Simulation summary

Compound	Symmetry	Case	Functional	Remark	Result
Co4FeHf	F-43m	-	r2SCAN+rVV10	-	density of electronic states g(E) within roughly 0.4 eV on either side of the Fermi level 0.910 states/eV per atom; degree of spin polarisation around EF -56.64 %; largest single-site spin moment (m_max) 3.079 μB
SnIn3Ti12	Pmmm	-	hybrid DFT (HSE06)	-	density of electronic states g(E) within roughly 0.4 eV on either side of the Fermi level 1.050 states/eV per atom
Al2Pd8Sb	C2/m	-	r2SCAN+SOC	-	density of electronic states g(E) within roughly 0.4 eV on either side of the Fermi level 0.386 states/eV per atom
NbTaTi2C2	P3m1	hafnium substituting for tantalum (site 1 of 2), 12.5% Hf substitution	DFT (PBEsol)	-	density of electronic states g(E) within roughly 0.4 eV on either side of the Fermi level 0.750 states/eV per atom
Fe2Te	P-3m1	-	DFT (r2SCAN)	-	density of electronic states g(E) within roughly 0.4 eV on either side of the Fermi level 0.492 states/eV per atom; degree of spin polarisation around EF -31.15 %; largest single-site spin moment (m_max) 2.967 μB
CuPt3	Cmmm	neutral copper-on-platinum antisite (next to 4 Cu and 8 Pt), supercell of 32 atoms	r2SCAN+SOC	-	density of electronic states g(E) within roughly 0.4 eV on either side of the Fermi level 0.832 states/eV per atom
Pd	Fm-3m	-	r2SCAN-L	-	density of electronic states g(E) within roughly 0.4 eV on either side of the Fermi level 1.819 states/eV per atom
SnZnSc	Pnma	-	DFT (PBEsol)	-	density of electronic states g(E) within roughly 0.4 eV on either side of the Fermi level 0.525 states/eV per atom; GH 35.72 GPa; VRH Young's modulus 93.08 GPa; Poisson's ratio (Voigt–Reuss–Hill average) 0.303; polycrystalline P-wave velocity 4.418 km/s; transverse sound velocity vt of the polycrystalline aggregate 2.349 km/s
Fe3PtPd3Ni5	Pm	-	DFT (LDA)	-	density of electronic states g(E) within roughly 0.4 eV on either side of the Fermi level 0.983 states/eV per atom; degree of spin polarisation around EF -59.50 %; largest single-site spin moment (m_max) 3.010 μB
TaZr2Se6	R-3	-	r2SCAN+D3(BJ)	-	density of electronic states g(E) within roughly 0.4 eV on either side of the Fermi level 0.388 states/eV per atom
Ag14GaSn	Amm2	neutral Ag vacancy (site 4 of 7), 32-atom cell	DFT (r2SCAN)	-	density of electronic states g(E) within roughly 0.4 eV on either side of the Fermi level 0.281 states/eV per atom
VMo2WTe8	P1	neutral tellurium-on-molybdenum antisite (site 2 of 2), supercell of 24 atoms	DFT (r2SCAN)	doubtful	density of electronic states g(E) within roughly 0.4 eV on either side of the Fermi level 0.261 states/eV per atom; degree of spin polarisation around EF 10.95 %; net μ_spin per cell 1.976 μB; largest single-site spin moment (m_max) 1.768 μB
InV4C2Sb	P-6m2	-	hybrid DFT (HSE06)	-	density of electronic states g(E) within roughly 0.4 eV on either side of the Fermi level 0.474 states/eV per atom
D022 Al3Nb	-	-	SCAN+rVV10	-	density of electronic states g(E) within roughly 0.4 eV on either side of the Fermi level 0.160 states/eV per atom
Zn8Cu4Ag	C2/m	neutral interstitial hydrogen, supercell of 26 atoms	DFT (r2SCAN)	-	density of electronic states g(E) within roughly 0.4 eV on either side of the Fermi level 0.172 states/eV per atom
Ga5InN5As	Cm	neutral nitrogen vacancy (site 1 of 5), supercell of 36 atoms	r2SCAN+D3(BJ)-ATM	-	density of electronic states g(E) within roughly 0.4 eV on either side of the Fermi level 0.102 states/eV per atom
Hf2CN	R3m	neutral carbon self-interstitial, supercell of 28 atoms	hybrid DFT (HSE06)	-	density of electronic states g(E) within roughly 0.4 eV on either side of the Fermi level 0.222 states/eV per atom
GaNi2La2	Cmmm	-	DFT (PBEsol)	-	density of electronic states g(E) within roughly 0.4 eV on either side of the Fermi level 0.780 states/eV per atom
Al2Ag2La	I4/mmm	indium substituting for silver, 25% In substitution	DFT (LDA)	-	density of electronic states g(E) within roughly 0.4 eV on either side of the Fermi level 0.481 states/eV per atom
Hf2BN	P21/m	-	DFT (PBEsol)	-	density of electronic states g(E) within roughly 0.4 eV on either side of the Fermi level 0.277 states/eV per atom
4Hb-TaS2	P63/mmc	-	rVV10+SOC	-	density of electronic states g(E) within roughly 0.4 eV on either side of the Fermi level 0.535 states/eV per atom
H6Cu3NiO6Cl2	R-3m	neutral hydrogen self-interstitial, supercell of 36 atoms	DFT (PBEsol)	-	density of electronic states g(E) within roughly 0.4 eV on either side of the Fermi level 0.263 states/eV per atom; degree of spin polarisation around EF 1.64 %; largest single-site spin moment (m_max) 1.466 μB
ZnCu2Au	P4/mmm	gallium substituting for zinc, 1 out of 8	hybrid DFT (HSE06)	-	density of electronic states g(E) within roughly 0.4 eV on either side of the Fermi level 0.244 states/eV per atom
Pt3Mo7W2	Pm	neutral platinum-on-tungsten antisite, supercell of 24 atoms	optB88-vdW	-	density of electronic states g(E) within roughly 0.4 eV on either side of the Fermi level 0.783 states/eV per atom